Task: estimate the r²SCAN result for monoclinic MgPd2Ag [C2/m].
Answer: average DOS within approximately ±0.4 eV of the Fermi level 0.278 states/eV per atom

Q: What does r2SCAN+D3(BJ)-ATM+SOC give for monoclinic Ca4TeSI2 [P2/m]?
A: The average DOS within approximately ±0.4 eV of the Fermi level is 0.433 states/eV per atom.

Q: What does HISS give for orthorhombic LaIrGa3 [Fmm2]?
A: The average DOS within approximately ±0.4 eV of the Fermi level is 0.443 states/eV per atom.

Task: estimate the r²SCAN result for orthorhombic W2NbCN2 [Imm2].
Answer: average DOS within approximately ±0.4 eV of the Fermi level 0.323 states/eV per atom

Task: estimate the HSE06 result for Au2SiBi2 [P21/m].
Answer: average DOS within approximately ±0.4 eV of the Fermi level 0.300 states/eV per atom

Task: estimate the r2SCAN+D3(BJ) result for trigonal Y3PS2 [P-3m1].
Answer: average DOS within approximately ±0.4 eV of the Fermi level 0.359 states/eV per atom

Q: What does rev-vdW-DF2 give for tetragonal La3LuCo4Si4 [I4mm]?
A: The average DOS within approximately ±0.4 eV of the Fermi level is 0.645 states/eV per atom.

Task: estimate the PBEsol+D3(BJ) result for monoclinic Sn5GeSi3C3 [Cm] (ε_biax = +2% in the (010) plane).
Answer: average DOS within approximately ±0.4 eV of the Fermi level 0.137 states/eV per atom

Q: What does MS-B86bl give for TaTi5C6 [P-3m1]?
A: The average DOS within approximately ±0.4 eV of the Fermi level is 0.201 states/eV per atom.

Q: What does SCAN give for cubic Ni3PdZn8 [Pm-3m] (remark: doubtful)?
A: The average DOS within approximately ±0.4 eV of the Fermi level is 0.378 states/eV per atom.

Q: What does optB86b-vdW give for tetragonal Sn2Cu [I4/mcm]?
A: The average DOS within approximately ±0.4 eV of the Fermi level is 0.406 states/eV per atom.

Task: estimate the mBEEF result for Sc3SiC [Pm-3m].
Answer: average DOS within approximately ±0.4 eV of the Fermi level 0.434 states/eV per atom

Q: What does PBEsol give for hexagonal Zr6NiInGa [P-6]?
A: The average DOS within approximately ±0.4 eV of the Fermi level is 1.111 states/eV per atom, the G_Hill is 49.77 GPa, the Hill-averaged Young's modulus is 130.2 GPa, the highest Γ-point phonon frequency of the simulation cell is 217.3 cm⁻¹, the excess enthalpy over a mechanical mixture of P-62m Zr6NiIn2 and P-62m Zr6NiGa2 is -0.707 meV atom⁻¹ and the ν_VRH is 0.308.

Task: estimate the r²SCAN result for AuAg2 [C2/m].
Answer: average DOS within approximately ±0.4 eV of the Fermi level 0.243 states/eV per atom

Q: What does PBEsol give for HfPdSn [Cmcm]?
A: The average DOS within approximately ±0.4 eV of the Fermi level is 0.607 states/eV per atom, the G_Hill is 55.75 GPa, the Hill-averaged Young's modulus is 148.4 GPa, the highest Γ-point phonon frequency of the simulation cell is 213.6 cm⁻¹, the ν_VRH is 0.331 and the isotropic aggregate VP is 4.274 km/s.

Task: estimate the r2SCAN+rVV10 result for monoclinic Ta2CSeS [Cm].
Answer: average DOS within approximately ±0.4 eV of the Fermi level 0.216 states/eV per atom

Q: What does r2SCAN+SOC give for Pt3Au6ZnHg2 [Cmm2] (+1% biaxial strain in the (100) plane)?
A: The average DOS within approximately ±0.4 eV of the Fermi level is 0.323 states/eV per atom.

Task: estimate the PBEsol result for CuAu5Ga2 [I4/mmm].
Answer: average DOS within approximately ±0.4 eV of the Fermi level 0.298 states/eV per atom and highest Γ-point phonon frequency of the simulation cell 173.1 cm⁻¹

Task: estimate the WC result for cubic Cu3ZnO4 [P-43m].
Answer: average DOS within approximately ±0.4 eV of the Fermi level 0.933 states/eV per atom

Q: What does PBEsol give for orthorhombic TiRh [Cmcm]?
A: The average DOS within approximately ±0.4 eV of the Fermi level is 0.965 states/eV per atom.

Q: What does PBEsol give for monoclinic Sc6AlGaSi4 [C2/m] (ε_biax = +0.8% in the (001) plane)?
A: The average DOS within approximately ±0.4 eV of the Fermi level is 0.561 states/eV per atom, the total energy per atom referenced to zero strain is 1.854 meV atom⁻¹ and the average in-plane normal stress (+ tensile, − compressive) is 1.981 GPa.

Task: estimate the HSE06 result for tetragonal CaLa2InN [P4/mmm].
Answer: average DOS within approximately ±0.4 eV of the Fermi level 0.295 states/eV per atom and highest Γ-point phonon frequency of the simulation cell 374.7 cm⁻¹

Q: What does PBEsol give for hexagonal MoP [P-6m2]?
A: The average DOS within approximately ±0.4 eV of the Fermi level is 0.403 states/eV per atom, the G_Hill is 144.8 GPa, the Hill-averaged Young's modulus is 361.2 GPa, the elastic stiffness constant C11 is 364.7 GPa, the elastic stiffness constant C12 is 133.3 GPa and the elastic stiffness constant C13 is 166.7 GPa.

Q: What does OFR2 give for tetragonal Ti2CuHg [P4/mmm] (remark: doubtful: the cells may be in different spin or electronic states, so their differences needn't come from the stated change)?
A: The average DOS within approximately ±0.4 eV of the Fermi level is 1.148 states/eV per atom and the excess enthalpy over a mechanical mixture of P4/mmm TiHg and P4/mmm TiCu is 48.38 meV atom⁻¹.